DFT results

Formula & Symmetry & Case & Functional & Result & expt. \\
\hline
SrAl2GeO6 & C2/c & holes & r²SCAN+SOC & Seebeck coefficient at 300 K (doping 1e+18 per cm³) 596 μV/K; Seebeck coefficient at 300 K (doping 1e+19 per cm³) 399 μV/K; Seebeck coefficient at 300 K (doping 1e+20 per cm³) 209 μV/K; Seebeck coefficient at 300 K (doping 1e+21 per cm³) 71 μV/K & - \\
WMo2O6 & P42/mnm & at 300 K & r²SCAN+U & frequency below which heat is carried (50%) 71 cm-1; frequency below which heat is carried (90%) 190 cm-1 & - \\
δ-YPS & Pnma, no. 62 & - & r²SCAN & electronic permittivity 3.12; ionic permittivity 6.57; refractive index 1.77; birefringence 0.012; reflectance below the gap 0.077; electronic polarisability 13.9 Å³ per formula unit & Y2Si2O7 (phase not stated): refractive index 1.738 (at 589 nm, middle principal value) \\
AlZnNi$_2$ & P4/mmm, no. 123 & - & r²SCAN & superconducting temperature at other mu star (0.10) 0.00 K; superconducting temperature at other mu star (0.16) 0.00 K & - \\